Simulation summary

With optB88-vdW, we obtain for NaHSe (sodium hydrogen selenide) (Ama2, no. 40) an average volume per atom of 22.3 A^3/atom. With HSE06, we obtain for Mg$_3$HgZnTe$_5$ (R3m, no. 160) a theoretical band gap E$_g$ of 1.48 eV.